DFT results

When XeF₂ on the bare ruthenium (0001) surface (coverage 0.99 per nm², reacted: split into Xe (on Ru) and 2 × F (on Ru), 2 Xe-F bonds opened) is calculated with r2SCAN+rVV10, the shortest Xe-Ru bond length between adsorbate and surface is 2.93 Å and the shortest F-Ru bond length between adsorbate and surface is 2.22 Å.